DFT results

r2SCAN+rVV10 predicts that the etch step (*Si)2(*SiCl)SnCl + HCl(g) → (*Si)(*SiCl)SnCl2 + *SiH (HCl breaking the Sn-Si back bond; Sn in place of the reacting Si atom) on Si(100)(2×1) with two Cl atoms per dimer (one on each Si) (1.18 nm² cell) (remark: not checked against measurements) has an E$_{ads}$ of the reactant (negative if bound) of -0.20 eV and a ΔE (separated reactants → product) of 0.16 eV.
r2SCAN + Boltzmann transport with a constant relaxation time gives MoPt2-type Pt$_{2}$W (r2SCAN structure, axes a < b < c) (remark: this method missed its lab check on Hall coefficients for a constant mean free path; so anisotropic that a polycrystal's value can lie far from the mean) an initial slope dρ_H/dB of the ordinary Hall resistivity for B ∥ a at 295 K (negative if electron-like) of 4.89 ×10⁻¹⁰ m³/C, a low-field ordinary Hall constant at 295 K for a field applied along the b direction (positive if hole-like) of 0.953 ×10⁻¹⁰ m³/C, an ordinary Hall resistivity per unit field ρ$_{H}$/B at 295 K for weak B along c (negative for electron-like conduction) of 1.76 ×10⁻¹⁰ m³/C and a 295 K ordinary Hall coeff. (low field, avg. over directions, − for electrons, + for holes) of 2.53 ×10⁻¹⁰ m³/C.
HSE06 predicts that $\mathrm{C_{i}}$ in beta-silicon nitride (net spin 1 μB at charge -3 and 0 μB at charge -4, in a metastable form at charge -3) (remark: one charge is never the lowest (negative U); the same atoms are lower as another defect; an unsure charge correction; such values missed their lab check) has an emission FWHM at 0 K for hole capture in charge state -4 of 0.69 eV.
scalar-relativistic LDA predicts that the potassium–germanium neutral-atom pair in isolation (lowest electronic state found, relative to the separate atoms) (remark: not checked against measurements) has an interatomic potential at 1.8 Å of 4.036 eV, an interatomic potential at 2 Å of 1.610 eV, an interatomic potential at 2.2 Å of 0.100 eV, an interatomic potential at 2.4 Å of -0.918 eV and an interatomic potential at 2.6 Å of -1.445 eV.
DD-RSH-CAM predicts that F on O's site in Dy2O3 (Ia-3) has a nearest-neighbour F–Dy distance, charge state +1 of 2.34 Å, a F off-site displacement, q = +1 of 0.05 Å, a nearest-neighbour F–Dy distance, charge state 0 of 2.33 Å, a F off-site displacement, q = 0 of 0.07 Å, a nearest-neighbour F–Dy distance, charge state -1 of 2.25 Å and a F off-site displacement, q = -1 of 0.30 Å.
HSE06 gives an N vacancy near the interface of Si$_{3}$N$_{4}$ on the polar faces of GaN (6.0 Å into the GaN from interface 2, the N face, (000-1), of GaN against Si3N4, at a site bonded to 4 Ga) (remark: one site in one model; this method missed its lab check) a (+1/0) charge transition level above the a-Si$_{3}$N$_{4}$ VBM of 2.84 eV, an E$_{C}$ − E$_{t}$ (+1/0, a-Si$_{3}$N$_{4}$) of 1.60 eV, an ε(0/-1) − E$_{VBM}$, GaN of 3.19 eV, a distance below the GaN CBM of the Fermi level at which charge states 0 and -1 have equal formation energy of 0.02 eV, a (0/-1) charge transition level above the a-Si$_{3}$N$_{4}$ VBM of 2.94 eV and an E$_{C}$ − E$_{t}$ (0/-1, a-Si$_{3}$N$_{4}$) of 1.50 eV.
r2SCAN+rVV10 predicts that a free-standing Hf$_{0.5}$Zr$_{0.5}$O$_{2}$ slab (parent phase: non-polar orthorhombic Pbcn, orientation: (010), cation layers: 5) (indexed on a 4.9 × 5.7 × 5.2 Å cell, Hf and Zr in alternate planes, bare) (remark: not checked against measurements; the k-mesh can miss a band edge) has an ionization energy of the surface with the higher vacuum level of 7.25 eV, an ionization potential (IP) at the face with the lower vacuum level of 7.02 eV, an electron affinity (EA) at the higher-vacuum-level face of 3.03 eV, a χ (surface with lower E$_{vac}$) of 2.80 eV and a calculated band-gap energy (counting any surface states) of 4.2 eV.
r2SCAN gives incorporated water (one molecule, as H2O or two hydroxyls) in amorphous In-Ga-Zn-O with [In]:[Ga]:[Zn] = 1:2:1 (at a site beside a void where it rests at charge 0 as two hydroxyls, with O bonded to Ga at 2.06 Å, In at 2.19 Å, In at 2.39 Å, and O bonded to Ga at 1.90 Å, Zn at 2.20 Å, Zn at 2.32 Å, Fermi level at the conduction band minimum, against water vapour) (remark: a learned potential made the glass; not checked against measurements, and a related check on crystals missed; without dispersion; one site in one model; includes a lasting rearrangement of the glass) a ΔE$_{f}$ (charge 0) of -1.25 eV.
scalar-relativistic MP2 predicts that the titanium–silver neutral-atom pair in isolation (lowest electronic state found, relative to the separate atoms) (remark: not checked against measurements) has an interatomic potential at 0.3 Å of 6952.9 eV, an interatomic potential at 0.35 Å of 4668.7 eV, an interatomic potential at 0.4 Å of 3266.9 eV, an interatomic potential at 0.45 Å of 2356.3 eV, an interatomic potential at 0.5 Å of 1744.9 eV and an interatomic potential at 0.6 Å of 994.5 eV.
r2SCAN predicts that $\mathrm{Si_{i}}$ in orthorhombic tantalum(V) nitride has a net atomic charge of Si from Bader analysis, defect charge state +4 of 3.16 e and a net atomic charge of Si from Bader analysis, defect charge state +2 of 1.97 e.
r2SCAN-D4//ωB97X-D3(BJ) predicts that the gas-phase dissociative electron attachment e⁻ + Zn(CH2tBu)Cl → ZnCl + CH2tBu⁻ (remark: not checked against measurements) has a thermodynamic threshold (T = 0 K) of 2.95 eV.
r2SCAN ΔSCF on r2SCAN+rVV10 geometries gives a Cl atom (bonded to Si of the surface) of reacted SiH3Cl (split into SiH3 (on Ni and Si) and Cl (on Si)) on pristine NiSi(010) in the Pnma setting with b as the smallest lattice parameter (coverage 0.89 per nm²) (remark: its lab check passed, but had no case like this; the thin slab distorts; the surface is metastable, as it has a lower form; other products may be lower) an E$_{B}$(Cl 2p3/2) (E$_{F}$ = 0, calibrated to one experimental line) of 198.76 eV.
rev-vdW-DF2 gives HCOO adsorbed on the MeCp-precovered Ir(111) surface (1.9 MeCp/nm²) (1.61 nm² cell) (remark: this method missed its lab check on clean surfaces; the clean surface's cell may differ in width) a coverage-induced change in adsorption energy from the clean surface (positive if weaker) of 0.05 eV.
LAK on r2SCAN geometries predicts that an O atom (bonded to 3 Ga and 1 Zn; 3.32 Å from the defect) at an O vacancy (charge 0; the missing O was bonded to 3 Ga; nearest metals Ga at 1.4 Å, Ga at 1.6 Å, Ga at 3.3 Å, Zn at 3.3 Å and Zn at 3.3 Å) in amorphous In-Ga-Zn-O (In:Ga:Zn = 1:3:2) (remark: such values missed their lab check; a learned potential made the glass) has a C_Q(¹⁷O) of -3.12 MHz.
PW6B95-D3(BJ)//ωB97X-D3(BJ) gives the gas-phase oxidative addition Pt(CH3)2(cod) + NH3 → PtH(CH3)2(NH2)(cod) (cod: 1,5-cyclooctadiene) (remark: the same calculation in ωB97M-V missed its lab check on transition metals' reaction enthalpies; the path may end in a higher isomer of the product) a reaction enthalpy ΔH$_{r}$ (298 K) of 136.4 kJ/mol.
HSE06 on r2SCAN+rVV10 geometries gives a cell of 8 TiO$_{2}$ units in the α-PbO$_{2}$ structure with 2 Ti exchanged for Ta and 2 O for N (lowest arrangement found, stress-free, space group P-1) (remark: not checked against measurements; the α-PbO2-type cell's phonons weren't tested) a calculated band-gap energy of 3.3 eV.
HISS gives a Si dangling bond (backed by three Si, a model of the Pb1 centre) with N in place of the Si near the interface of SiO$_{2}$ on (001)-oriented Si (0.7 Å into the Si from interface 2) (remark: one site in one model; not checked against measurements) a passivation reaction energy (negative if exothermic) exchanging atoms with N2 molecules and Si (Fermi level at mid-gap of Si) of -1.16 eV.
B3LYP-D4/C-PCM predicts that the fourth transition state in the aqueous cleavage of the Si-N bond of Si(NH2)2-NH in the ring Si(NH2)2NH(SiH2NH)2 (a cluster model of silicon nitride) by HF (3 further explicit waters, etchant at 1 mol/L, associative path; at this point: Si-N breaks) has a Si–N distance to the leaving group of 2.457 Å and a magnitude of the unstable-mode frequency of 157 1/cm.
rev-vdW-DF2 gives AlMe2(OiPr) adsorbed on bare Ni(111) (coverage 1.20 per nm², intact) (remark: the same calculation in r2SCAN+rVV10 missed its lab check; counts from the monomer, though the vapour can be largely dimers; at best metastable, as a reacted form is lower in r2SCAN+rVV10) a ΔE$_{ads}$ (negative means binding) of -1.52 eV.
HSE06 gives an O vacancy plus added NH near the interface between amorphous Al$_{2}$O$_{3}$ and the amorphous InGaZnO$_{4}$ beneath it (6.4 Å into the amorphous InGaZnO4 from interface 1) (remark: one site in one model; a metastable level; this method missed its lab check) a (+1/0) charge transition level above the a-InGaZnO$_{4}$ VBM of 1.16 eV.
PBEsol gives wurtzite AlN doped with 33.3% Y on the cation sites (stress-free, one quasi-random Al32Y16N48 cell, single domain) (remark: not checked against measurements) an elastic stiffness constant C$_{11}$ of 245 GPa, an elastic stiffness constant C$_{12}$ of 131 GPa, an elastic stiffness constant C$_{13}$ of 120 GPa, an elastic stiffness constant C$_{33}$ of 208 GPa and an elastic stiffness constant C$_{44}$ of 73 GPa.
r2SCAN gives an In atom (bonded to 5 O; 2.99 Å from the defect) at an O vacancy holding one H (charge +1; as H on metal; the missing O was bonded to 4 In; nearest metals In at 2.1 Å, In at 2.2 Å, In at 2.6 Å, In at 3.0 Å and In at 3.5 Å) in amorphous oxide of In and Zn in the atomic ratio 2:1 (remark: not checked against measurements; a learned potential made the glass; without the cell's charged background, about 0.2 eV higher per unit of positive charge; with the core hole its sign may differ) an initial-state indium 1s core-electron binding energy minus its mean value in the film without defects of -0.08 eV and an In 1s binding energy shift without final-state effects, relative to the same atom in the absence of the defect of 0.18 eV.
RPBE on rescaled r2SCAN geometries predicts that an isolated [110] nanowire with a diameter of 0.73 nm, made of gold (Fm$\bar{3}$m, no. 225) (7 atoms per repeat, 300 K, current along the wire) (remark: not checked against measurements) has a G$_{ball}$ of 5.02 G₀, a ballistic Landauer conductance per cross-sectional area G/A of 0.892 ×10¹⁵ S/m², an area-normalized ballistic conductance relative to bulk of 1.02 and a conductivity relative to bulk at the same constant relaxation time of 1.09.
RPBE on rescaled r2SCAN geometries gives interstitial H in Ti2AlN (P63/mmc) (under 1 bar of H2, if no compound forms) (remark: not checked against measurements) a log10 of the equilibrium concentration of dissolved H in atoms per host atom at 100 °C of -7.0, a log10 of the equilibrium concentration of dissolved H in atoms per host atom at 400 °C of -5.4 and a log10 of the equilibrium concentration of dissolved H in atoms per host atom at 800 °C of -4.7.
RPBE//r2SCAN+rVV10 predicts that the reaction Ni* + 2 Cl* + 2 Htfac(g) → Ni vacancy + Ni(tfac)2(g) + 2 HCl(g) (tfac = trifluoroacetylacetonate) at a top Ni atom (originally bonded to 5 Cl) on NiCl$_{2}$(10$\bar{1}$4) (1.44 nm² cell) (remark: r2SCAN+rVV10 missed its lab check on which materials etch; another spin state is close in energy) has an overall energy of reaction per atom etched of 1.05 eV.
r2SCAN predicts that borosilicate glass with 4 B per 15 Si and one extra In atom (charge 0, mean over cells' lowest sites) (remark: the glass is a bond-switching model) has a Bader charge of In of 0.39 e and a total magnetic moment of 1 Bohr magnetons.
optB88-vdW//r2SCAN+rVV10 gives the reaction O-H* + HfCl4 → O-HfCl3* + HCl at a full inhibitor layer of (dimethylamino)trimethylsilane (bound by SiMe3(NMe2) + H* → SiC3H9* + C2H7N; 2.5 per nm²), less one molecule per cell, on a-Si$_{2}$N$_{2}$O (NH$_{2}$: 1.7 nm⁻², OH: 3.4 nm⁻², NH: 3.4 nm⁻²) (1.18 nm² cell) (remark: not checked against measurements; its edge-sharing tetrahedra may be unusually reactive; one patch of a glass that a learned potential made; the slab has a lower form) a ΔE$_{rxn}$ (separated reactants → adsorbed products) of -0.57 eV and a reaction energy including product desorption, relative to the separated reactants of -0.42 eV.
rev-vdW-DF2 predicts that chain-C6 adsorbed on Al-terminated Al3Ta(110) (chain-C6: a chain of bare carbon atoms) (remark: this method missed its lab check) has an E$_{f}$ (vs. CH$_{4}$(g), H$_{2}$(g)) of 11.11 eV.
harmonic transition-state theory on rev-vdW-DF2 gives MoO(NH$_{2}$)Cl* dissociation to MoO(NH$_{2}$)* and Cl* on the Mo/N termination of β-Mo$_{2}$N(001) (remark: this method missed its lab check on barriers) a log10 of the forward rate constant in s⁻¹ at 200 °C of 12.2, a log10 of the forward rate constant in s⁻¹ at 300 °C of 12.3, a log10 of the forward rate constant in s⁻¹ at 400 °C of 12.4 and a lg(k$_{rev}$/s⁻¹) at 300 °C, site-normalised, unit coverages of 9.8.
ωB97M-V//r2SCAN+rVV10 predicts that the reaction [C4H9O3P]H* + HfCp(NMe2)3 → [C4H9O3P]Hf(C5H5)(NMe2)2* + HNMe2 (HfCp(NMe2)3 = (cyclopentadienyl)tris(dimethylamido)hafnium) at a full inhibitor layer of butylphosphonic acid (bound by BuPO3H2 + OH* → PC4H10O3* + H2O; 3.4 per nm²), less one molecule per cell, on a-SiO$_{2}$ with an OH site density of 4.1 sites/nm² (1.45 nm² cell) (remark: not checked against measurements; one patch of a glass that a learned potential made; the slab has a lower form) has a ΔE$_{rxn}$ (separated reactants → adsorbed products) of -2.14 eV and a reaction energy including product desorption, relative to the separated reactants of -1.46 eV.
ωB97M-V/C-PCM//B3LYP-D4 predicts that the aqueous oxidation of the Ge-Si bond of Ge(SiH3)(OH)2-SiH3 (a cluster model of SiGe) by H2O2 with F⁻ (3 further explicit waters, etchant at 1 mol/L, its parts already together, multistep oxidation) (remark: this method missed its lab check) has a Gibbs energy of the fourth transition state relative to the separated reactants (Ge-O forms, O-O breaks and 2 H transfers, 25 °C) of 61.1 kJ/mol and a free energy of the product complex with respect to the isolated reactants at 25 °C of -453.5 kJ/mol.
r2SCAN+rVV10 gives initially bare amorphous InGaZnO4, after adsorbing 1.7 HF per nm² (1.16 nm² cell) (remark: a rebuilt layer, which a real surface needn't reach; one patch of a glass that a learned potential made) a mean Bader charge (added F bonded to 1 Ga, 1 In and 1 Zn, with at least one of those over 0.6 Å above it) of -0.79 e, a mean F-In bond length (added F bonded to 1 Ga, 1 In and 1 Zn, with at least one of those over 0.6 Å above it) of 2.186 Å, a mean F-Zn bond length (added F bonded to 1 Ga, 1 In and 1 Zn, with at least one of those over 0.6 Å above it) of 2.048 Å and a mean F-Ga bond length (added F bonded to 1 Ga, 1 In and 1 Zn, with at least one of those over 0.6 Å above it) of 2.105 Å.